When Ti₃Mo₃Al₂ (Pmm2) is calculated with MACE-MPA-0 (machine-learned potential) (remark: without LO-TO splitting), the top zone-centre optical mode is 319 cm^-1. We ran DFT-PBEsol on Cu₂IrZn (P4/mmm) (remark: without LO-TO splitting) and found that its top zone-centre optical mode is 244 cm^-1. We ran DFT-r2SCAN on Ge4SSe2Te (Cmmm) (remark: without LO-TO splitting) and found that its top zone-centre optical mode is 181 cm^-1. We ran DFT-PBEsol on LiZn₂GaMg (I-4m2) (remark: without LO-TO splitting) and found that its top zone-centre optical mode is 268 cm^-1. When NbAuLi (Cmme) (12 GPa) is calculated with DFT-PBEsol (remark: without LO-TO splitting), the top zone-centre optical mode is 508 cm^-1. When SnSi2 (I41/amd) (-0.75% biaxial strain in the (001) plane) is calculated with DFT-PBEsol (remark: without LO-TO splitting), the top zone-centre optical mode is 441 cm^-1. When Ag₅Zn (P-6m2) is calculated with PET-MAD-S 1.6 (machine-learned potential) (remark: without LO-TO splitting), the top zone-centre optical mode is 179 cm^-1. We ran DFT-r2SCAN on Ga7P3As2Sb2 (R3m) (remark: without LO-TO splitting) and found that its top zone-centre optical mode is 366 cm^-1. We ran r²SCAN+D4 on strontium zinc oxide (R-3m) ((10-10)-plane biaxial strain: +2%) (remark: without LO-TO splitting) and found that its top zone-centre optical mode is 749 cm^-1. When Ta₂CrTiMn₂ (C2/m) is calculated with DFT-r2SCAN (remark: doubtful; without LO-TO splitting), the top zone-centre optical mode is 399 cm^-1. When AgRu₇ (P4/mmm) is calculated with SevenNet-0 (machine-learned potential) (remark: without LO-TO splitting), the top zone-centre optical mode is 213 cm^-1. We ran DFT-r2SCAN on HfZrMoRh (P4mm) (6 GPa) (remark: without LO-TO splitting) and found that its top zone-centre optical mode is 226 cm^-1.